DFT results

[r2SCAN+rVV10] Cs4Bi2S5 in Cm, No. 8: cesium 5p occupation number per atom = 6.0, centroid of the occupied Cs 5p PDOS (E_VBM = 0) = -7.74 eV, bismuth 6s occupation number per atom = 1.8, centroid of the occupied Bi 6s PDOS (E_VBM = 0) = -10.16 eV, bismuth 6p occupation number per atom = 2.5, sulfur 3p occupation number per atom = 4.9
[r2SCAN+U+rVV10] Cs2CuFeBr6 in I4/mmm, No. 139: conduction-band effective mass = 0.71 m₀